DFT results

Pd2LaEuSb2 in #164; HISS; frequency of the lowest Γ-point optical mode (negative values denote imaginary frequencies): 54.22 cm^-1
AgAuBaGe2 in #119; PBEsol; frequency of the lowest Γ-point optical mode (negative values denote imaginary frequencies): 32.74 cm^-1; e-ph resistivity at 300 K (I ∥ ab): 24.59 uOhm cm; c-axis ρ_e-ph at 300 K: 12.95 uOhm cm; electron-phonon coupling strength λ: 0.449; mean free path of electrons at 300 K: 8.249 nm
Zr2MgN in #160; PBEsol; frequency of the lowest Γ-point optical mode (negative values denote imaginary frequencies): 124.4 cm^-1; e-ph resistivity at 300 K (I ∥ ab): 30.66 uOhm cm; c-axis ρ_e-ph at 300 K: 38.65 uOhm cm; electron-phonon coupling strength λ: 0.497; mean free path of electrons at 300 K: 4.891 nm
Al3PAs2 in #156; PBEsol; frequency of the lowest Γ-point optical mode (negative values denote imaginary frequencies): 45.53 cm^-1; orientationally averaged electronic relative permittivity ε_r,∞: 9.117; long-wavelength index of refraction (isotropic average): 3.019
InAlSb2 in P-4m2, +1.6% biaxial strain in the (001) plane; HSE06; frequency of the lowest Γ-point optical mode (negative values denote imaginary frequencies): 42.53 cm^-1
SnGe5C2 in R3m; PBEsol; frequency of the lowest Γ-point optical mode (negative values denote imaginary frequencies): 48.41 cm^-1
AuPd2Zr in #139; HSE06; frequency of the lowest Γ-point optical mode (negative values denote imaginary frequencies): 121.0 cm^-1
ordered Rb0.5K0.5F in #225; PET-MAD-S 1.6 (machine-learned potential); frequency of the lowest Γ-point optical mode (negative values denote imaginary frequencies): 126.3 cm^-1
Ca2Ba2As2O in #139; PBEsol; frequency of the lowest Γ-point optical mode (negative values denote imaginary frequencies): 67.34 cm^-1
ordered WSe1.5Te0.5 in #156, -1.5% (0001) biaxial strain; r2SCAN+rVV10; frequency of the lowest Γ-point optical mode (negative values denote imaginary frequencies): 22.02 cm^-1
SrCu2 in Fd-3m; PBEsol; frequency of the lowest Γ-point optical mode (negative values denote imaginary frequencies): -31.54 cm^-1
MgRb2I3Cl in #71; PBEsol; frequency of the lowest Γ-point optical mode (negative values denote imaginary frequencies): 26.99 cm^-1; orientationally averaged electronic relative permittivity ε_r,∞: 3.326; long-wavelength index of refraction (isotropic average): 1.824